Calculated properties

[HSE] zinc-blende InP (space group F-43m), N on P's site next to O on P's site, charge 0, spin 1/2, about Cs symmetry: net spin on all the In atoms = 0.51 electrons, net spin on all the N atoms = 0.10 electrons, net spin on all the O atoms = 0.08 electrons, net spin on all the P atoms = 0.32 electrons